Computed values

According to r2SCAN, YRh2Ga in Fm-3m, no. 225 has an interband imaginary permittivity ε″ at 0.5 eV of 59, an interband imaginary permittivity ε″ at 0.75 eV of 52, an interband imaginary permittivity ε″ at 1 eV of 43, an interband imaginary permittivity ε″ at 1.25 eV of 36, an interband imaginary permittivity ε″ at 1.5 eV of 32 and an interband imaginary permittivity ε″ at 2 eV of 11.
At the r2SCAN level, Ta2VFe in P4/mmm, no. 123 shows a size of the spin moment per tantalum atom with spin-orbit interaction included of 0.16 μ_B, a size of the spin moment per vanadium atom with spin-orbit interaction included of 0.67 μ_B, a size of the spin moment per iron atom with spin-orbit interaction included of 1.48 μ_B and a total spin magnetization with SOC of 0.05 μB per formula unit.
According to r2SCAN, YAu11Ga in C2/m, no. 12 has a CIELAB lightness of 83, a redness (a*) of 2, a CIELAB b* of 12 and a chroma (C*ab) of 12.
According to r2SCAN, YMgInS4 in Imma, no. 74 has an energy above the convex hull of 28 meV/atom, an energy of cohesion of 4.46 eV/atom and a theoretical density of 3.61 g/cc.